Computed values

| Crystal | Space group | Case | Method | Result |
|---|---|---|---|---|
| SrInAs | Pnma | holes | HSE06+SOC | thermopower at room temperature for a doping level of 1e+20 cm⁻³ 1 μV/K |
| Na2S4O6·2H2O | C2 | - | r²SCAN | Na root mean square displacement (1D RMSD) at 0 K 0.071 angstrom; H root mean square displacement (1D RMSD) at 0 K 0.166 angstrom; S root mean square displacement (1D RMSD) at 0 K 0.057 angstrom; O root mean square displacement (1D RMSD) at 0 K 0.077 angstrom |